* amorphous InGaO_x (In/Ga = 1/5), Ga atom (bonded to 4 O; to 5 O without the defect; 1.87 Å from the defect) at an O vacancy (charge +2; the missing O was bonded to 3 Ga; nearest metals Ga at 1.9 Å, Ga at 2.2 Å, Ga at 2.8 Å, Ga at 3.0 Å and Ga at 3.3 Å): DFT (r2SCAN) (remark: such values missed their lab check; a learned potential made the glass; includes a lasting rearrangement of the glass) C_Q(⁷¹Ga) -26.6 MHz, asymmetry parameter η of the electric field gradient tensor 0.58
* amorphous GaZnO_x (Ga/Zn = 5/1), Ga atom (bonded to 5 O; 2.56 Å from the defect) at interstitial H (charge +1; as a hydroxyl; nearest metals Ga at 2.4 Å, Zn at 2.5 Å, Zn at 2.5 Å, Ga at 2.6 Å and Ga at 2.8 Å): LAK on r²SCAN geometries (remark: such values missed their lab check; a learned potential made the glass) C_Q(⁷¹Ga) -7.5 MHz
* amorphous 1:4:1 indium-gallium-zinc oxide, Ga atom (bonded to 4 O; 3.72 Å from the defect) at an O vacancy holding one H (charge -1; as H on metal; the missing O was bonded to 1 In, 2 Ga and 1 Zn; nearest metals Ga at 1.7 Å, Zn at 2.1 Å, In at 2.3 Å, Ga at 2.6 Å and Ga at 3.4 Å): DFT (r2SCAN) (remark: such values missed their lab check; a learned potential made the glass; metals trap two of the electrons, and in HSE06 such forms are almost never as stable as charge +1; includes a lasting rearrangement of the glass) C_Q(⁷¹Ga) -18.6 MHz, asymmetry parameter η of the electric field gradient tensor 0.69
* a-Ga2O3, Ga atom (bonded to 4 O; 3.31 Å from the defect) at interstitial H (charge -1; as a hydroxyl; nearest metals Ga at 2.4 Å, Ga at 2.4 Å, Ga at 2.9 Å, Ga at 3.3 Å and Ga at 3.4 Å): HSE06 on r²SCAN geometries (remark: such values missed their lab check; a learned potential made the glass; metals trap two of the electrons; includes a lasting rearrangement of the glass) C_Q(⁷¹Ga) 9.8 MHz
* amorphous GaZnO_x (Ga/Zn = 2/1), Ga atom (bonded to 4 O; 3.54 Å from the defect) at an O vacancy holding one H (charge +1; as H on metal; the missing O was bonded to 2 Ga and 2 Zn; nearest metals Ga at 2.2 Å, Zn at 2.4 Å, Ga at 2.4 Å, Zn at 2.6 Å and Ga at 3.5 Å): LAK on r²SCAN geometries (remark: such values missed their lab check; a learned potential made the glass) C_Q(⁷¹Ga) -14.2 MHz
* amorphous InGaO_x (In/Ga = 1/2), Ga atom (bonded to 5 O; 3.34 Å from the defect) at an O vacancy holding one H (charge -1; as H on metal; the missing O was bonded to 2 In and 1 Ga; nearest metals Ga at 1.6 Å, In at 2.4 Å, In at 2.5 Å, Ga at 3.2 Å and Ga at 3.4 Å): HSE06 on r²SCAN geometries (remark: such values missed their lab check; a learned potential made the glass; metals trap two of the electrons, and in HSE06 such forms are almost never as stable as charge +1; includes a lasting rearrangement of the glass) C_Q(⁷¹Ga) 20.7 MHz
* amorphous GaZnO_x (Ga/Zn = 1/1), Ga atom (bonded to 4 O at 1.86 to 1.90 Å), no defects, quench #8: HSE06 on r²SCAN geometries (remark: such values missed their lab check; a learned potential made the glass) C_Q(⁷¹Ga) 14.1 MHz